Ag1 Cu1 Hg1 I4 [P222] by DFT-PBE → lattice constant a 6.276 Å, b lattice parameter 6.421 Å, lattice parameter c 6.537 Å, mass per unit volume 5.545 g cm⁻³, average nearest-neighbour interatomic distance 2.703 Å, shortest Cu–neighbor distance in the first coordination shell 2.635 Å
ordered InCl$_{0.75}$Br$_{0.25}$ [P4/mmm], at 1.5 GPa by PET-MAD-S 1.6 (machine-learned potential) → mean atomic volume 27.2 Å³/atom